Formula; System; Method; Zero-point energy [eV]
gaseous Mo(dmae)2⁺; quartet, cation of: bis(2-dimethylaminoethoxo)molybdenum; ωB97X-D3(BJ); 8.012